First-principles data

Crystal  Space group  Method  Computed band gap [eV]
Na2Cu2TeSe  P-6m2  HSE06  0.71
Na2HgPb  Cmcm  HSE06  0.00
C14H18N2Ni2O14  P-1  HSE06  4.04
C6H8IN3O2  P-1  HSE06  3.30